Hf2S3Se (P2_1/m), 2D sheet, 3-layer slab by r²SCAN+D3(BJ) → cleaving energy 0.35 J/m^2
ScHfPt6 (P4/mmm), Hf_Sc^×, vs. pure elements, 32 atoms/cell by MACE-MPA-0 (machine-learned potential) → formation energy E_f -0.19 eV
HfMn4As2(001) slab (P4_2/mnm), 9.4 Å slab by PBEsol+DMFT → largest paramagnetic-state d-shell local moment at long times 2.835 Bohr magnetons, largest instantaneous d-shell magnetic moment 3.177 Bohr magnetons
Pt4Au5 (I4/mmm), Vac_Au^× (next to 6 Au and 6 Pt), 27-atom supercell by HSE03 → density of states within about 0.4 eV of the Fermi energy 0.643 states/eV per atom
A15 Nb3Ge, K_Nb, 1/24 substitution by HSE → substitution energy E_sub 4.86 eV
BaMgAsH (P4/nmm), H_i^×, 32-atom supercell by r²SCAN+D3(BJ) → net spin magnetic moment per cell 1 Bohr magnetons, maximum local spin moment 0.207 Bohr magnetons
Zr4NiGa (P4/mcc) by GGA-PBEsol → min. optical phonon freq. at Γ (imag. as negative) 91.67 cm-1
Ca2Mg3Pd (R-3m) by MS-B86bl → density of states within about 0.4 eV of the Fermi energy 0.595 states/eV per atom
SnGe4S2Se3(11-20) slab (R3m), 5.9 Å slab by HISS (remark: doubtful: the cells may differ in a second way, such as a distortion that only some of them made, so their differences needn't come from the stated change) → EA 4.05 eV
Pb2SeTe(101) slab (P4/nmm), 8.4 Å slab by GGA-PBEsol → EA 3.98 eV
Hf2Ga5 (P4/mbm), (100) surface, 14.0 Å film by GGA-PBEsol → γ_surf 1.63 J/m^2
K5AuBi2 (R-3m), neutral Au-on-Bi antisite, 32-atom cell, from the pure elements by GGA-PBEsol → formation energy E_f 1.78 eV
Ge5Si3C2(010) slab (Imm2), 5.4 Å slab by HISS → calculated bandgap 0.00 eV
Ca3N2(10-11) slab (P-3m1), 8.9 Å slab by GGA-PBEsol → IP 2.47 eV
TaPd6Cu5, thin (010)-oriented layer, thickness ≈ 12 Å, indexed as {110} in the underlying tetragonal cell, Ni substituted for the outermost Cu by HISS (remark: doubtful) → work function Φ 4.65 eV
V2Pd5 (C2/c) by GGA-PBEsol → net spin moment 0.13 Bohr magnetons per atom
Ti3Ag3S8 (R-3m), neutral S vacancy (next to 2 Ag and 2 Ti), 28-atom cell by GGA-PBEsol → density of states within about 0.4 eV of the Fermi energy 0.426 states/eV per atom
PbSnTe2 (Amm2), sheet, 3 layers by rSCAN → directionally averaged hole effective mass (harmonic mean) 0.123 m₀
Ag2Fe2Rh8AlGa3 (I4/mmm) by GGA-PBEsol → density of states within about 0.4 eV of the Fermi energy 0.611 states/eV per atom, near-EF spin polarization -5.27 %, G_VRH 72.07 GPa, Young's modulus E in the Hill approximation 194.0 GPa, maximum phonon frequency at Γ (simulation cell) 327.9 cm-1, maximum local spin moment 3.196 Bohr magnetons
Ru6Pt(100) slab (C2/m), 8.8 Å slab by HSE → work function Φ 4.64 eV
HfSbTe (Immm), (100) surface, 5.8 Å film by GGA-PBEsol (remark: doubtful) → work function Φ 3.97 eV
Pd4CuIn(110) slab (C2/m), 10.4 Å slab by GGA-PBEsol → work function Φ 4.82 eV
Ag5Cu3(11-20) slab (R3m), 5.6 Å slab by r²SCAN → γ_surf 1.16 J/m^2
Ti2Mo2AlC3 (P3m1), N_C (site 6 of 6), with 16.7% nitrogen by HSE → density of states within about 0.4 eV of the Fermi energy 0.344 states/eV per atom
Ba2GaSn6(110) slab (Fm-3m), 10.8 Å slab by HSE → calculated bandgap 0.00 eV
HgZnSn2Sb4 (I-4), Fe_Sn (site 2 of 2), 1/8 substitution by r²SCAN+rVV10 → calculated gap between the highest occupied and lowest unoccupied levels 0.000 eV
Co2GaSn3 (Fmm2) by AM05 (remark: doubtful: it includes the strain energy of another functional's geometry) → formation energy per atom -0.17 eV per atom
InAl9Sb10 (P1), Mg_Al (site 9 of 9), 1/18 substitution by GGA-PBEsol → substitution energy E_sub 0.33 eV
Ag2CuAsO4 (P1), Hg substituting for Ag (8-fold site), 1 in 10 by GGA-PBEsol (remark: doubtful: the moment doesn't fit the electron count, so bands are partly filled on this k-mesh) → calculated maximum gap around the Fermi energy 0.325 eV, calculated gap between the highest occupied and lowest unoccupied levels 0.000 eV
ZnGa2SSe3 (P1), Li_Zn, 1/5 substitution by HSE (remark: doubtful: a missing or small moment may come from starting with too little spin, or none) → calculated maximum gap around the Fermi energy 2.727 eV, calculated gap between the highest occupied and lowest unoccupied levels 0.000 eV
TlMnAsI6 (P312), neutral I interstitial, 27-atom cell by vdW-DF2 (remark: doubtful) → calculated maximum gap around the Fermi energy 0.385 eV
La2AsSe (P4/mmm), Te_Se, 1/8 substitution by HSE → density of states within about 0.4 eV of the Fermi energy 0.303 states/eV per atom